Calculations on In₂AlN₃ (indium aluminum nitride) (No. 146) with r2SCAN yield an a-axis length of 5.868 Å and a length of lattice vector c of 16.54 Å.
Calculations on the Mg-Zn-Al compound Mg₆ZnAl (No. 12) with r2SCAN yield an a-axis length of 6.123 Å, a b-axis length of 6.105 Å and a length of lattice vector c of 9.187 Å.